[DFT (r2SCAN)] Sc4Ge2C (I4/mmm): shear modulus = 68 GPa, Young's modulus = 166 GPa